Computed values

crystal & space group & case & theory & result \\
\hline
SrAuIn2Ge & I4mm & - & PET-MAD-S 1.6 (machine-learned potential) & ΔH$_f$ -0.57 eV/atom \\
Cd$_2$MgS$_2$Te & No. 156 & - & TPSSh & computed E$_{gap}$ 0.93 eV \\
intermetallic Co$_5$IrNi$_3$ & No. 157 & - & PBEsol+SOC & DOS near E$_F$ (about ±0.2 eV) 1.195 states/eV per atom; maximum site-projected spin moment 1.708 μB; magnitude of the largest atomic orbital magnetic moment 0.133 μB \\
calcium gallium antimonide Ca$_4$GaSb & No. 123 & - & PET-MAD-S 1.6 (machine-learned potential) & cell volume per atom 33.8 Å³/atom \\
In$_3$Al$_3$NP$_5$ & No. 156 & +1.5% [1-100] uniaxial strain & r2SCAN meta-GGA & min. optical phonon freq. at Γ (imag. as negative) 39.50 cm-1 \\
intermetallic Ca$_2$PdAu & No. 225 & (110) plane strained biaxially by +0.5% & SOGGA & DOS near E$_F$ (about ±0.2 eV) 0.463 states/eV per atom; average Fermi velocity 6.928 10⁵ m/s; strain energy per atom 0.312 meV/atom; mean in-plane stress σ$_∥$ (positive = tensile) 0.505 GPa \\
intermetallic Sc$_2$CoIn & No. 65 & - & optB88-vdW & net spin moment 0.10 Bohr magnetons per atom \\
titanium vanadium germanide TiVGe & No. 139 & - & OFR2 & DOS near E$_F$ (about ±0.2 eV) 0.555 states/eV per atom \\
intermetallic VPd$_7$ & No. 225 & - & HSE06 hybrid DFT & computed E$_{gap}$ 0.00 eV \\
AlSiTe$_3$ & No. 12 & (001) plane strained biaxially by +1.5% & rVV10 & strain energy per atom 4.484 meV/atom; mean in-plane stress σ$_∥$ (positive = tensile) 1.547 GPa \\
Cs2NaInBr6 & Fm-3m & - & DD-r2SCANH & computed E$_{gap}$ 4.64 eV \\
titanium molybdenum zirconium nitride TiMo$_2$Zr$_6$N$_3$ & No. 12 & - & DFT (PBEsol) & DOS near E$_F$ (about ±0.4 eV) 0.690 states/eV per atom; shear modulus (VRH average) 63.02 GPa; polycrystalline Young's modulus (Hill) 167.2 GPa; highest Γ-point phonon frequency of the simulation cell 751.5 cm-1; formation energy referenced to the Immm phases of MoZr$_2$N and TiZr$_2$N -19.98 meV/atom; isotropic Poisson ratio (VRH) 0.327 \\